Calculated properties

We ran HSE06-D3(BJ)//r2SCAN+rVV10 on the ligand transfer O* + MoF6 → O-MoF5* + F*, which hands F to a top Sn atom (originally bonded to 5 O) on (110)-oriented rutile SnO2 with a bare surface (simulation cell with a 1.29 nm² cross-section parallel to the surface) (remark: not checked against measurements; sensitive to the slab's thickness) and found that its adsorption energy before reaction (negative if bound) is -1.58 eV, its reaction energy (from the separated reactants to the product) is -2.11 eV and its reaction energy (from the separated reactants to the product, at the best site found) is -2.47 eV.
When the reaction N-TiCl3* + H → N-TiCl2* + HCl (ligand's removal by a hydrogen atom; following N-H* + TiCl4 → N-TiCl3* + HCl; the grafted Ti is bonded to one N and two NH of the surface) on TiN(111), with a full layer of NH in the places of the next N (0.93 nm² cell) is calculated with r2SCAN+rVV10 (remark: not checked against measurements), the adsorption energy before reaction (negative if bound) is -0.13 eV, the reaction energy (from the separated reactants to the separated products) is -1.49 eV, the reaction energy (from the separated reactants to the adsorbed products, before desorption) is -1.95 eV and the desorption energy of the gaseous product is 0.46 eV.
When the reaction O-Sn(iPr)(NMe2)2* + NH3 → O-Sn(iPr)(NH2)(NMe2)* + HNMe2 (co-reactant's ligand exchange; following O-H* + Sn(iPr)(NMe2)3 → O-Sn(iPr)(NMe2)2* + HNMe2; the grafted Sn is bonded to one O of the surface) on α-cristobalite SiO2(101) surface with 4.9 single silanol groups/nm² (calculated in a cell of 1.63 square nanometers) is calculated with RPBE//r2SCAN+rVV10 (remark: not checked against measurements), the adsorption energy before reaction (negative if bound) is -0.31 eV, the reaction energy (from the separated reactants to the separated products) is -0.30 eV, the reaction energy (from the separated reactants to the separated products, at the best site found) is -0.45 eV, the reaction energy (from the separated reactants to the adsorbed products, before desorption) is -0.25 eV and the desorption energy of the gaseous product is -0.05 eV.
We ran HSE06-D3(BJ)//r2SCAN+rVV10 on the etch step (*N)2SiF2 + HF(g) → (*N)SiF3 + *NH (HF breaking the Si-N back bond; once the site has reacted with 1 HF) on Si3N4 (amorphous, surface NH2: 4.3 nm⁻², surface NH: 4.3 nm⁻²) (at the Si atom initially bonded to two F (1.59, 1.61 Å) and two N (1.73, 1.75 Å), 1.73 Å bond cleaved, 1.16 nm² surface cell) (remark: not checked against measurements; a proton is already shared or passed in the adsorbed state; one patch of a glass that a learned potential made; one site of one small amorphous model; the surface is metastable, as it has a lower form) and found that its adsorption energy before reaction (negative if bound) is -0.66 eV.
When the ligand transfer F* + AlCl(CH3)2 → Cl* + AlF(CH3)2, which hands Cl to a top Hf atom (originally bonded to 6 F; already with 1 Cl in place of as many F) on HfF4(100) (1.52 nm² cell) is calculated with r2SCAN+rVV10 (remark: not checked against measurements), the adsorption energy before reaction (negative if bound) is -1.84 eV, the reaction energy (from the separated reactants to the separated products) is 0.32 eV, the reaction energy (from the separated reactants to the adsorbed products, before desorption) is -1.36 eV and the desorption energy of the gaseous product is 1.67 eV.
We ran HSE06-D3(BJ)//r2SCAN+rVV10 on the reaction SiH2Cl2(g) + H* → SiH2Cl* + HCl(g) (exchange with a surface group; the two bonds swap partners) at a surface Si atom on H-covered 3C-SiC(001)-2×1 (1.52 nm² cell) (remark: not checked against measurements) and found that its adsorption energy before reaction (negative if bound) is -0.44 eV, its reaction energy (from the separated reactants to the separated products) is 0.58 eV, its reaction energy (from the separated reactants to the adsorbed products, before desorption) is 0.47 eV and its desorption energy of the gaseous product is 0.10 eV.
When the etch step CH2F2(g) → CH2F (on 1 La and 1 O) + F (on 3 La), with the surface's La-O formed (CH2F2 breaking its C-F bond) on unpassivated hexagonal La2O3(0001) (computational cell spanning 1.20 nm² in the surface plane) is calculated with rev-vdW-DF2//r2SCAN+rVV10 (remark: not checked against measurements), the adsorption energy before reaction (negative if bound) is -0.34 eV and the reaction energy (from the separated reactants to the product) is -1.73 eV.
We ran HSE06-D3(BJ)//r2SCAN+rVV10 on the etch step F2(g) → F (on a further Ge) + F (on a further Ge), with the surface's Ge-H parted, and Ge-H and H-F formed (the first reaction of F2 near the Ge-Ge back bond of (*Ge)GeF3; once the site has reacted with 2 HF) on slab of Ge(111) whose top-layer atoms are each capped with one H (computational cell spanning 1.25 nm² in the surface plane) (remark: not checked against measurements) and found that its adsorption energy before reaction (negative if bound) is -0.04 eV and its reaction energy (from the separated reactants to the product) is -4.65 eV.